At the DFT (r2SCAN) level, ZrTaC2 (No. 123) shows a density of states within about 0.2 eV of the Fermi energy of 0.269 states/eV per atom and an average vF of 7.950 10⁵ m/s.
At the MACE-MPA-0 (machine-learned potential) level, ordered Sc0.875Al0.125N (No. 12) shows a volume of 11.2 A^3/atom.
At the PET-OMAD-S (machine-learned potential) level, ordered PtIn1.5Ga0.5 (No. 115) (under 3 GPa pressure) shows a volume of 20.1 A^3/atom.
At the DFT (r2SCAN) level, Na4AgCoO4 (No. 31) shows a highest spin moment of any atom of 2.880 μ_B.